DFT results

## interstitial O near the interface of SiO2 on Si(001) (model 2), 5.7 Å into the amorphous SiO2 from interface 2, bonded to 1 O + 1 Si at charge 0, bonded to 2 Si at charge -2
HSE06 results
remark: one site in one model
net spin moment (charge state -1): 1 μB
length of the O atom's shortest bond, to Si (charge state -1): 1.708 Å
intrinsic atomic orbital (IAO) charge of the O atom (charge state -1): -0.58 e
largest Hirshfeld spin of one atom, on O (charge state -1): 0.85 μB